First-principles data

[DFT-r2SCAN] β-Si3N4 (space group P63/m), Er on Si's site, charge -1: distance between Er and its 2 nearest N neighbours = 2.08 Å, Er–N bond-stretching force constant (2 nearest N neighbours) = 16.3 eV/Å², 3rd to 4th shortest Er–N interatomic distance = 2.09 Å, spring constant for stretching between erbium and the 3rd to 4th closest nitrogen atoms = 14.9 eV/Å²